First-principles data

With VASP (LAK), we obtain for MgCd3S3Te on InAs at −1.5% strain, cation first (remark: positive if it keeps its carrier in the second material) a valence band offset of 1.39 eV and a conduction band offset of -0.200 eV.
With DFT-HSE06, we obtain for beta-Ge3N4 (P63/m) a calculated least direct gap of 3.76 eV.
Calculations on MoS3 (P21/m) with DFT-HSE06 yield a calculated band gap of 1.12 eV.
Calculations on a P-on-S substitution (PS) in CuZn2AlS4 (copper zinc aluminum sulfide) (Pnma) with r2SCAN+rVV10, against HSE06's band edges yield a defect's acceptor level, above the valence-band top of 1.02 eV and a defect's deepest level, from the nearer band edge of 1.02 eV.